First-principles data

At the LDA level, a 2D form of Ge2SSe (space group Pmc2_1) (1L) (remark: doubtful) shows an electron effective mass of 0.14 m₀.
According to r2SCAN+SOC, the (001) surface of V2CuGa (space group P21/m) (8.3 Å film) has a calculated energy gap of 0.00 eV.
According to PBEsol, the In_Ga defect in CuGa2AsS2 (space group I-4m2) (1-in-10 replacement) has a median ħω of optical transitions of 3.706 eV.
At the PBEsol level, Al3Ga5P2Sb6 (space group Pm) shows a volume per atom of 26.6 Å³ per atom.
According to TM, Y6LaSbO12 (space group R-3) (remark: doubtful: it includes the strain energy of another functional's geometry) has a mixing enthalpy with respect to R-3 Y3SbO6 and R-3 Y3LaO6 of 8.863 meV/atom.
At the PBEsol level, a neutral Al vacancy (site 2 of 3) in Y2IrPt3Al4 (space group P-4m2) (40-atom cell, from the pure elements) shows a formation energy of 2.43 eV.
According to PBEsol, LaGe (space group Cmcm) has a density of states N(E) averaged over approximately E_F ± 0.2 eV of 0.675 states/eV per atom.
At the r²SCAN level, keatite (SiO2) shows an a-axis lattice constant of 7.517 angstrom. In the lab, it shows a = 7.456, c = 8.604 Å (keatite, tetragonal).
According to HSE06, CuGeNO(010) surface (space group Pmc2_1) (20.2 Å thick) has a calculated smallest direct gap of 2.811 eV.
At the PET-OMAD-S (machine-learned potential) level, Ta4Ir (space group I4/m) shows a volume per atom of 16.8 Å³ per atom.
According to r²SCAN, RbCl2F(110) surface (space group P4/mmm) (11.2 Å thick) has a specific surface energy of 0.11 J/m2.
At the MVS level, YTaN2(010) surface (space group Pnma) (8.0 Å thick) shows a vacuum work function of 3.55 eV.
According to PET-OMat-S (machine-learned potential), Ti6C5 (space group C2/m) has a Voigt–Reuss–Hill shear modulus of 146.8 GPa, an E_Hill of 354.5 GPa, a Poisson's ratio from the Hill-averaged bulk and shear moduli of 0.207, a polycrystalline longitudinal sound velocity of 9.219 km s⁻¹, a shear sound speed (polycrystalline) of 5.601 km s⁻¹ and a Debye temperature from elastic constants of 823.4 K.
At the TASK level, the neutral V_Li defect (12-fold site) in Li10N3Br (space group P-6m2) (28 atoms/cell) shows a net spin magnetization integrated over the cell of 1 μB and a highest spin moment of any atom of 0.376 μB.
At the HSE06 level, the (010) surface of MnFe2Co8Ni (space group Cmm2) (15.7 Å film) (remark: doubtful: it includes the strain energy of another functional's geometry) shows a specific surface energy of 1.40 J/m2.
At the r²SCAN level, the Au_Cu defect in stannite Cu2ZnSnSe4 (1-in-8 replacement) shows an a-axis lattice constant of 5.718 angstrom, a lattice parameter c of 11.48 angstrom, an average nearest-neighbor distance at the 4-coordinate dopant site of 2.577 angstrom and a relative variation of the volume per atom of 1.500 %.
According to r²SCAN, CoPdPt2Se6 (space group R-3) has a C33 of 62.78 GPa, a C44 of 11.86 GPa, a mixing enthalpy with respect to R-3 CoPd3Se6 and R-3 CoPt3Se6 of -59.19 meV/atom, a Poisson's ratio from the Hill-averaged bulk and shear moduli of 0.347, a polycrystalline longitudinal sound velocity of 3.351 km s⁻¹ and a shear sound speed (polycrystalline) of 1.622 km s⁻¹.
At the EAM (force field) level, Co2NiAg (space group P4mm) shows a bulk modulus B of 138 GPa.
At the r²SCAN level, the neutral V_In defect (next to 6 In, 4 Ti and 2 Zr) in ZrTi2In5 (space group I4/mmm) (32 atoms/cell) shows an average outward displacement of the defect's nearest neighbors of -0.051 angstrom and a largest displacement of a host atom of 0.137 angstrom.
At the PBEsol level, GaTaO4(110) surface (space group I4_1md) (11.6 Å thick) shows a valence band maximum below the vacuum level of 8.06 eV.
According to HSE06, the I_Te defect (next to 1 Ag, 1 In and 2 Mn) in AgMnInTe3 (space group P1) (1-in-18 replacement) has a calculated largest spacing between adjacent energy levels near the Fermi level of 0.701 eV, a net spin magnetization integrated over the cell of 1 μB and a highest spin moment of any atom of 4.591 μB.
At the HSE06 level, a vanadium substitutional on Sn in chalcopyrite ZnSnAs2 (1-in-8 replacement) shows a calculated ε(lowest unoccupied) − ε(highest occupied) of 0.535 eV, a net spin magnetization integrated over the cell of 1 μB and a highest spin moment of any atom of 1.391 μB.
According to r2SCAN+rVV10, LiC2HO2(010) surface (space group P-1) (4.7 Å thick) has a CBM depth below vacuum of 3.31 eV.
At the HSE06 level, In2Ga2N3As(11-20) surface (space group P3m1) (3.5 Å thick) shows a CBM depth below vacuum of 3.35 eV.
At the HSE06+D3(BJ) level, Pt substituting for Sn in ZrSnS2Se2 (space group C2/m) (1 in 6) shows a substitutional energy of 0.17 eV.
According to PBEsol, the neutral Sc_Zn defect in Sc2NiZn3 (space group R-3m) (24-atom host supercell, chemical potentials taken from the elemental phases) has a formation energy of 0.78 eV.
At the HSE06 level, Ti2GaC(11-20) surface (space group R3m) (7.6 Å thick) shows a calculated energy gap of 0.00 eV.
According to r²SCAN, the Sb_Bi defect (site 3 of 3) in BiTeO4 (space group P1) (1-in-8 replacement) has a substitutional energy of 0.06 eV.
According to r²SCAN, the Ga_Al defect (next to 8 Al, 1 Cu, 2 Ti and 1 W) in Ti2WCuAl8 (space group Amm2) (1-in-24 replacement) has a substitutional energy of 0.11 eV.
According to DD-PBE0, Li2PtF6 (space group P4_2/mnm) has a calculated largest spacing between adjacent energy levels near the Fermi level of 7.361 eV and a calculated ε(lowest unoccupied) − ε(highest occupied) of 7.361 eV.
According to LDA, the Ag_Mg defect (6-fold site) in majindeite (Mg2Mo3O8) (1-in-4 replacement) (remark: doubtful: it includes the strain energy of another functional's geometry) has a substitutional energy of 5.52 eV.
According to r²SCAN, MgCd3Hf4Pt6 (space group Pm) has a volume per atom of 19.0 Å³ per atom.